Compound	Space group	Functional	Result
TlBaPaS$_4$	I4mm, no. 107	r2SCAN+rVV10 shifted to the HSE06 gap	ordinary refractive index at 589 nm 2.65; n$_c$(589 nm) 2.75
Fr$_2$H$_2$Se	C2/c, no. 15	r2SCAN+rVV10 shifted to the HSE06 gap	refractive index (589 nm, 22° from c) 2.07; n (E ∥ b, λ = 589 nm) 2.11; n (λ = 589 nm, E at 43° to a) 2.11
ordered Rb$_{0.5}$Na$_{0.5}$TlCl$_2$	P2/m, no. 10	r2SCAN+rVV10 shifted to the HSE06 gap	n (λ = 589 nm, E at 7° to a) 1.87; n (E ∥ b, λ = 589 nm) 1.87; refractive index (589 nm, nearly ⊥ ab plane) 1.89
Li$_2$BaAs$_2$	I4/mmm, no. 139	r2SCAN shifted to the HSE06 gap	ordinary refractive index at 589 nm 3.24; n$_c$(589 nm) 3.71
BaNiScSe$_3$	P-1, no. 2	r2SCAN+rVV10 shifted to the HSE06 gap	n (λ = 589 nm, E at 28° to a) 2.52; RI at 589 nm (vibration direction 36° from b) 2.81; RI at 589 nm (vibration direction 58° from b) 3.22
BaAuF6	P-1	r2SCAN shifted to the HSE06 gap	RI at 589 nm (vibration direction 40° from b) 1.77; n (λ = 589 nm, E nearly ⊥ bc) 1.81; refractive index (589 nm, 46° from c) 2.11
FeIF$_3$	P2$_1$/c, no. 14	r2SCAN+U shifted to the HSE06 gap	n (E ∥ b, λ = 589 nm) 1.66; refractive index (589 nm, 46° from c) 1.92; n (λ = 589 nm, E at 10° to a) 2.25
Sc2Si9B36C	Cm	r2SCAN shifted to the HSE06 gap	refractive index (589 nm, 27° from c) 3.58; n (E ∥ b, λ = 589 nm) 3.87; n (λ = 589 nm, E at 42° to a) 3.97